Simulation summary

Ba2CrO4 (space group Pnma, No. 62) by r2SCAN+U (remark: the magnetic order is undecided) => maximum local magnetic moment 1.48 Bohr magnetons, net magnetization 0.10 T, min(E_non-FM) − E_FM 0.0 meV per magnetic atom
YIr2O6 (space group P-31m, No. 162) by DFT-r2SCAN => maximum local magnetic moment 0.63 Bohr magnetons, net magnetization 0.00 T, min(E_non-FM) − E_FM -9 meV per magnetic atom
HfW2O8 (space group Cmmm) by r2SCAN+rVV10 (remark: the magnetic order is undecided) => maximum local magnetic moment 0.26 Bohr magnetons, net magnetization 0.04 T, modulus of the electron spin polarization P(E_F) 64 %, min(E_non-FM) − E_FM 0.0 meV per magnetic atom
Mn4Al3Si5 (space group P4mm, No. 99) by DFT-r2SCAN => maximum local magnetic moment 1.17 Bohr magnetons, min(E_non-FM) − E_FM -35 meV per magnetic atom
TiNiSb (space group F-43m, No. 216) by r2SCAN+rVV10 => maximum local magnetic moment 0.41 Bohr magnetons, net magnetization 0.00 T, modulus of the electron spin polarization P(E_F) 0.00 %, min(E_non-FM) − E_FM -7 meV per magnetic atom
Fe2Co (space group C2/m) by DFT-r2SCAN => maximum local magnetic moment 3.00 Bohr magnetons, net magnetization 2.49 T, modulus of the electron spin polarization P(E_F) 16 %, min(E_non-FM) − E_FM 173 meV per magnetic atom [measured: Fe2Co (phase not stated): saturation magnetisation 2.43 T (298 K, saturation induction, approximate composition)]
NaPd2PtO6 (space group Cmmm, No. 65) by DFT-r2SCAN (remark: the magnetic order is undecided) => maximum local magnetic moment 0.23 Bohr magnetons, net magnetization 0.06 T, modulus of the electron spin polarization P(E_F) 62 %, min(E_non-FM) − E_FM 0.0 meV per magnetic atom
CoNi3Be5 (space group Cmmm, No. 65) by DFT-r2SCAN => maximum local magnetic moment 0.06 Bohr magnetons, net magnetization 0.01 T, modulus of the electron spin polarization P(E_F) 7 %
Sc2FeCu (space group Fm-3m, No. 225) by DFT-r2SCAN => maximum local magnetic moment 1.72 Bohr magnetons, net magnetization 0.00 T, modulus of the electron spin polarization P(E_F) 0.00 %, min(E_non-FM) − E_FM -36 meV per magnetic atom
Fe3GaAsTe3 (space group P-3m1) by DFT-r2SCAN (remark: the magnetic order is undecided) => maximum local magnetic moment 2.91 Bohr magnetons, net magnetization 0.45 T, modulus of the electron spin polarization P(E_F) 21 %, min(E_non-FM) − E_FM 0.0 meV per magnetic atom
Mo2Si2O7 (space group C2/m, No. 12) by r2SCANh => maximum local magnetic moment 1.71 Bohr magnetons, net magnetization 0.00 T
La2CuAlO6 (space group R-3, No. 148) by r2SCAN+U => maximum local magnetic moment 1.02 Bohr magnetons, net magnetization 0.00 T, min(E_non-FM) − E_FM -14 meV per magnetic atom
CuO (space group P4/mbm) by r2SCAN+U => maximum local magnetic moment 0.66 Bohr magnetons, net magnetization 0.29 T, min(E_non-FM) − E_FM -67 meV per magnetic atom [measured: CuO (C2/c): ordered moment 0.65 μB (for Cu)]
Ca2TiO3 (space group Immm, No. 71) by DFT-r2SCAN => maximum local magnetic moment 0.20 Bohr magnetons, net magnetization 0.00 T, modulus of the electron spin polarization P(E_F) 0.00 %, min(E_non-FM) − E_FM -7 meV per magnetic atom
Co13Ga3 (space group Amm2, No. 38) by DFT-r2SCAN => maximum local magnetic moment 1.89 Bohr magnetons, net magnetization 1.38 T, modulus of the electron spin polarization P(E_F) 35 %, min(E_non-FM) − E_FM 71 meV per magnetic atom
GdB3O6 (space group Ibam) by DFT-r2SCAN (remark: the magnetic order is undecided) => maximum local magnetic moment 6.90 Bohr magnetons, net magnetization 0.00 T, min(E_non-FM) − E_FM 0.0 meV per magnetic atom